DFT results

We ran r2SCAN+SOC on orthorhombic AgLi2F3 (Immm) and found that its calculated E_gap is 2.12 eV.